Task: estimate the r2SCAN+rVV10 result for InCdNaCl6 in P-31c.
Answer: formation energy -1.61 eV per atom

Task: estimate the r2SCAN meta-GGA result for Au9AgPd2 in P4/mmm.
Answer: formation energy -0.08 eV per atom

Task: estimate the r2SCAN meta-GGA result for Y4GeCBi in Cmcm.
Answer: formation energy -0.80 eV per atom

Q: What does r2SCAN meta-GGA give for Ag3La4 in I4/mmm?
A: The formation energy is -0.17 eV per atom.

Task: estimate the r2SCAN meta-GGA result for Ga2V2Ti in P4/mbm.
Answer: formation energy -0.29 eV per atom

Task: estimate the r2SCAN meta-GGA result for MnRuIr4 in Pmmm.
Answer: formation energy -0.13 eV per atom

Q: What does r2SCAN+rVV10 give for FeTb6Sb2 in P-62m?
A: The formation energy is -0.66 eV per atom.

Task: estimate the r2SCAN meta-GGA result for Au2PdSc3 in P4/mmm.
Answer: formation energy -0.87 eV per atom

Task: estimate the r2SCAN meta-GGA result for LaCuZn3 in Cmcm.
Answer: formation energy -0.30 eV per atom

Q: What does r2SCAN meta-GGA give for ordered VW0.5Mo2.5 in I4/mmm?
A: The formation energy is -0.10 eV per atom.

Q: What does r2SCAN meta-GGA give for Cs3ScF6 (tricesium hexafluoroscandate) in P21/c?
A: The formation energy is -3.55 eV per atom.

Task: estimate the r2SCAN meta-GGA result for TmCoGa5 in P4/mmm.
Answer: formation energy -0.45 eV per atom